a single Sb adatom at a close-packed step of Ni(100) was studied in RPBE (remark: not checked against measurements), where its E_ad at the lower side of the step edge (isolated-atom reference, negative = stable) equals -4.194 eV.

Within PBEsol, the Mo monomer at an A step (square microfacet) on Pd(111) (remark: the same calculation in r2SCAN+rVV10 missed its lab check on metal adatoms; the adatom is metastable, as it's lower once it enters or rearranges the surface; functionals disagree on its spin) is found to have an E_ad at the lower side of the step edge (isolated-atom reference, negative = stable) of -6.186 eV.